First-principles data

Formula  System  Functional  Remark  Result
bare (110)-oriented tantalum surface  ordered monolayer of the thiol C6H6S (R-SH → RS* + ½ H2, R = phenyl), 5.21 molecules per nm², 2 per cell  optB88-vdW on rev-vdW-DF2 geometries  not checked against measurements  reaction energy per molecule (from the uncoated surface and the gas, negative if favourable) -2.95 eV
gaseous GeMe3(CH2tBu)  name: trimethyl(neopentyl)germane  PBE0-D3(BJ)//ωB97X-D3(BJ)  not checked against measurements  vertical ionization energy 9.18 eV; adiabatic ionization energy 8.27 eV